Calculated properties

| Crystal | Symmetry | System | Functional | Result |
|---|---|---|---|---|
| Mn3TlC | Pm-3m, #221 | (100) face | RPBE | ΔE_H (RPBE) -0.18 eV; CH3 adsorption energy (RPBE) 1.00 eV; RPBE-calculated ΔE_ads(H) − ΔE_ads(CH3) -1.18 eV |
| Y2Ru2Al | C2/c, #15 | (11-1) face | RPBE | ΔE_H (RPBE) -0.62 eV |